Computed values

DFT-r2SCAN gives Ti at the Σ5 (001) twist grain boundary in fcc Ir (most stable site, one solute atom per 0.74 nm²) a distance between the titanium solute and its closest iridium neighbor of 2.62 Å, a q_Bader of the Ti solute of 1.62 e and a Voronoi volume of the Ti solute of 14.1 Å^3.
DFT-PBEsol gives the band of the Al-O stretch of OH bonded to two Al (one mode per cell) at the reacting site after the step O-H* + MoCl5 → O-MoCl4* + HCl on surface-hydroxylated α-Al2O3(0001) with bridge-bonded OH at an areal density of 15.3 nm⁻² (simulation cell of 1.4 nm²) (remark: not checked against measurements; the product may have lower forms; less sure, as it couples to atoms that were held) an IR band intensity per simulation cell (electric field along the surface normal) of 0.1 km/mol.